Computed values

wurtzite aluminum nitride, germanium atom occupying an aluminum lattice site neighboring hydrogen in an interstitial position (Ge_Al–Hᵢ), charge state +1, total spin 1/2, point group approx. Cs | DFT-HSE06 (remark: this charge is never the stable one) | sum of Al atomic spin populations 0.07 electrons | sum of Ge atomic spin populations 0.00 electrons | sum of H atomic spin populations 0.55 electrons | sum of N atomic spin populations 0.39 electrons
α-Al2O3 (space group R-3c), Hf on Al's site next to a vacancy of Al, charge -1, spin 1/2, about C1 symmetry | DFT-HSE06 | sum of Al atomic spin populations -0.02 electrons | sum of Hf atomic spin populations 0.00 electrons | sum of O atomic spin populations 1.02 electrons
h-boron nitride, aluminum atom occupying a boron lattice site neighboring a silicon atom occupying a boron lattice site (AlB–SiB), charge state 0, total spin S = 1/2, near-C1 symmetry, experimental lattice constants | r2SCAN on HSE06 geometries | sum of Al atomic spin populations 0.00 electrons | sum of B atomic spin populations 0.10 electrons | sum of N atomic spin populations 0.31 electrons | sum of Si atomic spin populations 0.58 electrons
magnesium oxide (MgO) (space group #225), aluminum atom occupying a magnesium lattice site neighboring a magnesium-site vacancy (AlMg–VMg), charge state +1, spin S = 1, roughly C2v local symmetry | DD-PBE0 on HSE06 geometries | sum of Al atomic spin populations 0.00 electrons | sum of Mg atomic spin populations -0.02 electrons | sum of O atomic spin populations 2.02 electrons
rutile tin dioxide, aluminum atom occupying a tin lattice site neighboring a zinc atom occupying a tin lattice site (AlSn–ZnSn), charge state -2, total spin 1/2, point group approx. Cs | DD-PBE0 on HSE06 geometries | sum of Al atomic spin populations -0.01 electrons | sum of O atomic spin populations 1.02 electrons | sum of Sn atomic spin populations -0.01 electrons | sum of Zn atomic spin populations 0.00 electrons
ferroelectric orthorhombic hafnium oxide, aluminum atom occupying a hafnium lattice site neighboring a fluorine atom occupying an oxygen lattice site (AlHf–FO), net charge -1, electron spin 1/2, host O site with 3 bonds to Hf averaging 2.10 Å, symmetry close to C1 | DD-PBE0 on HSE06 geometries (remark: this charge is never the stable one; the electron may be partly the host's own) | sum of Al atomic spin populations 0.00 electrons | sum of F atomic spin populations 0.07 electrons | sum of Hf atomic spin populations 0.62 electrons | sum of O atomic spin populations 0.32 electrons